Compound  Symmetry  Functional  Remark  Mixing enthalpy with respect to Pm Mo4SSe4Te3 and Pm Pt4SSe4Te3 [meV atom⁻¹]
MoPt3SSe4Te3  Pm, No. 6  rev-vdW-DF2  doubtful: the cell and its end members may not have kept one structure  84.04